| formula | system | theory | remark | removal energy of the most easily removed site found, with surface species providing any ligands [eV] |
|---|---|---|---|---|
| AlN(0001) surface with 3/4 ML NH2 and 1/4 ML NH3 atop Al, after substitution of Br for 3.0 NH2 per nm² | removal of one surface atom as AlBr3(g), cell area 1.00 nm² | rev-vdW-DF2//r²SCAN+rVV10 | not checked against measurements; a rebuilt layer, which a real surface needn't reach; an upper bound; the polar slab has an unscreened field | 5.41 |